First-principles data

## MgAg5Zn4 (C2221)
r2SCAN, for the best-conducting or the mean polarisation results
energy of the lowest plasmon for the best-conducting or the mean polarisation: 8.37 eV

## InNi<sub>2</sub>Ti<sub>2</sub> (P4/mbm, tetragonal)
r2SCAN+rVV10, for the best-conducting or the mean polarisation results
energy of the lowest plasmon for the best-conducting or the mean polarisation: 14.51 eV